Computed values

## Fd-3m MgCu2(110) on Ia-3 In2O3(110)
r2SCAN+rVV10 results
remark: this method failed a lab check: work of separation
W_sep: 2.31 J/m^2